| crystal | symmetry | method | remark | magnetic moment [μB per atom] |
|---|---|---|---|---|
| MgTa3H4 | P2/m | DFT (r2SCAN) | - | 0.00 |
| ScCuBe4 | F-43m | DFT (r2SCAN) | - | 0.00 |
| TlTaWO6 | Imma | DFT (r2SCAN) | - | 0.00 |
| NaAgSc2O4 | P-3m1 | r²SCAN+rVV10 | - | 0.00 |
| RbGaGe2O6 | C2221 | DFT (r2SCAN) | - | 0.00 |
| KTlC4 | P-3m1 | DFT (r2SCAN) | - | 0.00 |
| GeBr5Cl | P1 | r²SCAN+rVV10 | - | 0.00 |
| LiPbInSe3 | Cmcm | r²SCAN+rVV10 | - | 0.00 |
| Ta2O3(C2O4)2 | Cmmm | r²SCAN+rVV10 | - | 0.00 |
| Cs2Ag3Br7 | Pm | r²SCAN+rVV10 | - | 0.00 |
| SbSeBr (antimony selenobromide) | Pnma | r²SCAN+rVV10 | - | 0.00 |
| Ti2S3 | R3m | vdW-DF3-opt2 | the magnetic order is undecided | 0.26 |
| YInTe2 | R-3m | rev-vdW-DF2 | - | 0.00 |
| K2Hg3Sn2F12 | C2/m | r²SCAN+rVV10 | - | 0.00 |
| RbCrF4 | P4/mmm | DFT (r2SCAN) | - | 0.00 |
| Li2SrGeO4 (lithium strontium germanate) | Pmn21 | DFT (r2SCAN) | - | 0.00 |